Q: What does r2SCAN+U+rVV10 give for Cl$_{6}$PbRbV (P312, No. 149)?
A: The average electron effective mass is 10.00 m0.

Q: What does r2SCAN give for Aurivillius-phase Bi$_{2}$La$_{2}$O$_{12}$Ti$_{3}$?
A: The average electron effective mass is 0.65 m0.

Task: estimate the r2SCAN+rVV10 result for AgGaIBr3 (P1).
Answer: average electron effective mass 0.43 m0

Task: estimate the r2SCAN result for O$_{6}$PtRhSb (P$\bar{3}$1c, No. 163).
Answer: average electron effective mass 1.30 m0

Task: estimate the r2SCAN+U result for V2O3(OH)3 (P-1).
Answer: average electron effective mass 48.00 m0

Q: What does r2SCAN+rVV10 give for BeBrF (P2$_{1}$/c, No. 14)?
A: The average electron effective mass is 0.44 m0.

Task: estimate the r2SCAN result for K$_{3}$N$_{11}$P$_{6}$ (P4$_{1}$32, No. 213).
Answer: average electron effective mass 0.68 m0

Task: estimate the r2SCAN+rVV10 result for BrHg$_{2}$Sb$_{3}$ (C2/c, No. 15).
Answer: average electron effective mass 0.34 m0

Task: estimate the r2SCAN+rVV10 result for K$_{2}$P$_{2}$S$_{7}$V (C2/m, No. 12).
Answer: average electron effective mass 13.00 m0

Q: What does r2SCAN give for lithium barium orthophosphate (P31c, No. 159)?
A: The average electron effective mass is 0.59 m0.

Task: estimate the r2SCAN+rVV10 result for C$_{18}$H$_{14}$O (P$\bar{1}$, No. 2).
Answer: average electron effective mass 10.00 m0

Task: estimate the r2SCAN+rVV10 result for C10H12BrNO3S (P21).
Answer: average electron effective mass 13.00 m0

Q: What does r2SCAN give for lutetium scandium oxide (P6$_{3}$/mmc, No. 194)?
A: The average electron effective mass is 0.89 m0.

Q: What does r2SCAN+U give for MnO$_{8}$Sb$_{2}$V (Cmmm, No. 65)?
A: The average electron effective mass is 4.80 m0.

Task: estimate the r2SCAN+rVV10 result for BaCd$_{2}$Rb$_{2}$Se$_{4}$ (C2/m, No. 12).
Answer: average electron effective mass 0.26 m0

Q: What does r2SCAN give for H$_{4}$IrLi$_{3}$ (Cmcm, No. 63)?
A: The average electron effective mass is 0.15 m0.